Simulation summary

Ra2ScO3Cl (P4/nmm) was studied in r2SCAN shifted to the HSE06 gap, where its static index of refraction (electronic only) equals 1.92, its high-frequency dielectric constant ε$_{∞}$ equals 3.69, its index of refraction at 589 nm equals 1.95, its optical anisotropy Δn in the long-wavelength limit equals 0.023, its Δn(589 nm) equals 0.024 and its ν$_{d}$ equals 41.
Within r2SCAN shifted to the HSE06 gap, Ga$_{2}$AlCrSe$_{6}$ (C2/c) is found to have a static index of refraction (electronic only) of 2.92, a high-frequency dielectric constant ε$_{∞}$ of 8.54, an index of refraction at 589 nm of 3.40, an optical anisotropy Δn in the long-wavelength limit of 0.042, a Δn(589 nm) of 0.046 and a threshold energy for direct absorption of 1 per micrometer of 1.71 eV.
Within r2SCAN+rVV10 shifted to the HSE06 gap, K$_{2}$NaLaBr$_{6}$ (P2$_{1}$/c) is found to have a static index of refraction (electronic only) of 1.72, a high-frequency dielectric constant ε$_{∞}$ of 2.94, an index of refraction at 589 nm of 1.75, an optical anisotropy Δn in the long-wavelength limit of 0.006, a Δn(589 nm) of 0.007 and a ν$_{d}$ of 35.
Within r2SCAN+U shifted to the HSE06 gap, MgV(CO3)2 (R-3) is found to have a static index of refraction (electronic only) of 1.73, a high-frequency dielectric constant ε$_{∞}$ of 3.00, an index of refraction at 589 nm of 1.76, an optical anisotropy Δn in the long-wavelength limit of 0.205, a Δn(589 nm) of 0.219 and a ν$_{d}$ of 44.
As measured, PbTeO3 (plumbotellurite, α, orthorhombic) has a refractive index of 2.23 (at 589 nm). Within r2SCAN shifted to the HSE06 gap, beta-PbTeO$_{3}$ is found to have a static index of refraction (electronic only) of 2.20, a high-frequency dielectric constant ε$_{∞}$ of 4.84, an index of refraction at 589 nm of 2.29, an optical anisotropy Δn in the long-wavelength limit of 0.039, a Δn(589 nm) of 0.047 and a ν$_{d}$ of 18.
CsGaCl$_{4}$ (Pnma) was studied in r2SCAN+rVV10 shifted to the HSE06 gap, where its static index of refraction (electronic only) equals 1.65, its high-frequency dielectric constant ε$_{∞}$ equals 2.72, its index of refraction at 589 nm equals 1.67, its optical anisotropy Δn in the long-wavelength limit equals 0.014, its Δn(589 nm) equals 0.014 and its ν$_{d}$ equals 48.
Within r2SCAN shifted to the HSE06 gap, ZnCo$_{2}$Se$_{4}$ (Fd$\bar{3}$m) is found to have a static index of refraction (electronic only) of 3.41, a high-frequency dielectric constant ε$_{∞}$ of 11.6, an index of refraction at 589 nm of 4.65, a threshold energy for direct absorption of 1 per micrometer of 1.98 eV, a calculated onset–gap separation (E$_{onset}$ − E$_{gap}$) of 0.90 eV and a threshold energy for direct absorption of 10 per micrometer of 2.11 eV.
Rb2KNa3Br6 (C2/m) was studied in r2SCAN+rVV10 shifted to the HSE06 gap, where its static index of refraction (electronic only) equals 1.65, its high-frequency dielectric constant ε$_{∞}$ equals 2.73, its index of refraction at 589 nm equals 1.68, its optical anisotropy Δn in the long-wavelength limit equals 0.006, its Δn(589 nm) equals 0.007 and its ν$_{d}$ equals 37.
Within r2SCAN shifted to the HSE06 gap, Ga$_{8}$BiAs$_{7}$ (F$\bar{4}$3m) is found to have a static index of refraction (electronic only) of 3.52, a high-frequency dielectric constant ε$_{∞}$ of 12.4, an index of refraction at 589 nm of 4.14, a threshold energy for direct absorption of 1 per micrometer of 0.64 eV, a calculated onset–gap separation (E$_{onset}$ − E$_{gap}$) of 0.06 eV and a threshold energy for direct absorption of 10 per micrometer of 2.13 eV.
Within r2SCAN shifted to the HSE06 gap, Hg$_{6}$Ge$_{2}$O$_{7}$ (C2/m) is found to have a static index of refraction (electronic only) of 2.30, a high-frequency dielectric constant ε$_{∞}$ of 5.28, an index of refraction at 589 nm of 2.46, an optical anisotropy Δn in the long-wavelength limit of 0.456, a Δn(589 nm) of 0.554 and a threshold energy for direct absorption of 1 per micrometer of 2.87 eV.
Within r2SCAN+U shifted to the HSE06 gap, monoclinic Li$_{2}$V$_{2}$(PO$_{4}$)$_{3}$ is found to have a static index of refraction (electronic only) of 1.96, a high-frequency dielectric constant ε$_{∞}$ of 3.83, an index of refraction at 589 nm of 1.24, an optical anisotropy Δn in the long-wavelength limit of 0.175, a Δn(589 nm) of 0.581 and a threshold energy for direct absorption of 1 per micrometer of 1.66 eV.
Within r2SCAN+rVV10 shifted to the HSE06 gap, Tl3Dy2ErTe6 (C2/m) is found to have a static index of refraction (electronic only) of 3.01, a high-frequency dielectric constant ε$_{∞}$ of 9.06, an index of refraction at 589 nm of 3.50, an optical anisotropy Δn in the long-wavelength limit of 0.077, a Δn(589 nm) of 0.077 and a threshold energy for direct absorption of 1 per micrometer of 2.37 eV.
Within r2SCAN shifted to the HSE06 gap, RbH$_{2}$PO$_{3}$Se (Cm) is found to have a static index of refraction (electronic only) of 1.72, a high-frequency dielectric constant ε$_{∞}$ of 2.95, an index of refraction at 589 nm of 1.74, an optical anisotropy Δn in the long-wavelength limit of 0.155, a Δn(589 nm) of 0.168 and a ν$_{d}$ of 38.
C$_{10}$H$_{15}$N$_{3}$O$_{5}$ (P2$_{1}$) was studied in r2SCAN+rVV10 shifted to the HSE06 gap, where its static index of refraction (electronic only) equals 1.67, its high-frequency dielectric constant ε$_{∞}$ equals 2.80, its index of refraction at 589 nm equals 1.70, its optical anisotropy Δn in the long-wavelength limit equals 0.239, its Δn(589 nm) equals 0.273 and its ν$_{d}$ equals 32.
Within r2SCAN+rVV10 shifted to the HSE06 gap, Rb$_{2}$PdBi$_{2}$ (Cmcm) is found to have a static index of refraction (electronic only) of 3.46, a high-frequency dielectric constant ε$_{∞}$ of 12.0, an index of refraction at 589 nm of 3.06, an optical anisotropy Δn in the long-wavelength limit of 0.769, a Δn(589 nm) of 0.737 and a threshold energy for direct absorption of 1 per micrometer of 1.06 eV.
Within r2SCAN+rVV10 shifted to the HSE06 gap, KTlAl$_{2}$Br$_{8}$ (R$\bar{3}$) is found to have a static index of refraction (electronic only) of 1.79, a high-frequency dielectric constant ε$_{∞}$ of 3.21, an index of refraction at 589 nm of 1.83, an optical anisotropy Δn in the long-wavelength limit of 0.010, a Δn(589 nm) of 0.010 and a ν$_{d}$ of 32.
RbK2Au3P2 (R-3m) was studied in r2SCAN+rVV10 shifted to the HSE06 gap, where its static index of refraction (electronic only) equals 2.86, its high-frequency dielectric constant ε$_{∞}$ equals 8.18, its index of refraction at 589 nm equals 3.77, its optical anisotropy Δn in the long-wavelength limit equals 0.371, its Δn(589 nm) equals 1.157 and its threshold energy for direct absorption of 1 per micrometer equals 1.69 eV.
Ac$_{2}$SeSF$_{2}$ (P$\bar{3}$m1) was studied in r2SCAN shifted to the HSE06 gap, where its static index of refraction (electronic only) equals 2.19, its high-frequency dielectric constant ε$_{∞}$ equals 4.82, its index of refraction at 589 nm equals 2.28, its optical anisotropy Δn in the long-wavelength limit equals 0.047, its Δn(589 nm) equals 0.054 and its ν$_{d}$ equals 20.
Within r2SCAN shifted to the HSE06 gap with spin–orbit coupling, Bi$_{2}$CuSbS$_{5}$ (Cmc2$_{1}$) is found to have a static index of refraction (electronic only) of 3.69, a high-frequency dielectric constant ε$_{∞}$ of 13.6, an index of refraction at 589 nm of 4.28, an optical anisotropy Δn in the long-wavelength limit of 0.502, a Δn(589 nm) of 0.498 and a threshold energy for direct absorption of 1 per micrometer of 1.03 eV.
Within r2SCAN+U shifted to the HSE06 gap, YCrF7 (P21/c) is found to have a static index of refraction (electronic only) of 1.60, a high-frequency dielectric constant ε$_{∞}$ of 2.55, an index of refraction at 589 nm of 1.63, an optical anisotropy Δn in the long-wavelength limit of 0.075, a Δn(589 nm) of 0.090 and a ν$_{d}$ of 24.
Within r2SCAN shifted to the HSE06 gap, Cs5KF6 (C2/m) is found to have a static index of refraction (electronic only) of 1.51, a high-frequency dielectric constant ε$_{∞}$ of 2.28, an index of refraction at 589 nm of 1.52, an optical anisotropy Δn in the long-wavelength limit of 0.001, a Δn(589 nm) of 0.001 and a ν$_{d}$ of 77.
elpasolite BiNaCs₂F₆ was studied in r2SCAN shifted to the HSE06 gap with spin–orbit coupling, where its static index of refraction (electronic only) equals 1.61, its high-frequency dielectric constant ε$_{∞}$ equals 2.59, its index of refraction at 589 nm equals 1.63, its ν$_{d}$ equals 40, its threshold energy for direct absorption of 1 per micrometer equals 5.56 eV and its calculated onset–gap separation (E$_{onset}$ − E$_{gap}$) equals 0.34 eV.
C$_{5}$H$_{4}$O$_{2}$ (Pna2$_{1}$) was studied in r2SCAN+rVV10 shifted to the HSE06 gap, where its static index of refraction (electronic only) equals 1.77, its high-frequency dielectric constant ε$_{∞}$ equals 3.14, its index of refraction at 589 nm equals 1.83, its optical anisotropy Δn in the long-wavelength limit equals 0.224, its Δn(589 nm) equals 0.244 and its ν$_{d}$ equals 17.
C$_{15}$H$_{10}$ClNO$_{4}$S (P$\bar{1}$) was studied in r2SCAN+rVV10 shifted to the HSE06 gap, where its static index of refraction (electronic only) equals 1.88, its high-frequency dielectric constant ε$_{∞}$ equals 3.54, its index of refraction at 589 nm equals 2.01, its optical anisotropy Δn in the long-wavelength limit equals 0.576, its Δn(589 nm) equals 0.816 and its threshold energy for direct absorption of 1 per micrometer equals 2.77 eV.